Calculated properties

rev-vdW-DF2 gives Ir(CH2CCH2) adsorbed on Ir(111) a shortest bond from adsorbate Ir to surface Ir of 2.44 Å, a shortest bond from adsorbate C to surface Ir of 2.06 Å, a longest Ir-C bond length within the adsorbate of 2.18 Å, a C-H bond length within the adsorbate of 1.10 Å and a longest C-C bond length within the adsorbate of 1.50 Å.